Simulation summary

WC run on Hf2VSe6, sheet finished: WF = 5.53 eV
PBE run on YNbPtZn (space group Pm, #6) finished: volume per atom = 19.5 Å³ per atom